We ran OFR2 on rhombohedral CdPbF$_6$ [R-3] (+3% biaxial strain in the (0001) plane) and found that its ΔE vs. the undeformed cell is 1.120 meV/atom and its average in-plane normal stress (+ tensile, − compressive) is 0.520 GPa.